DFT results

Compound	Space group	System	Functional	Average outward movement of the atoms coordinating the defect site [Å]	Maximum displacement of a host atom from its unrelaxed position [Å]
GeO4Ti	I41/a	neutral point defect Ti(Ge), 24-atom cell	PBEsol	0.068	0.120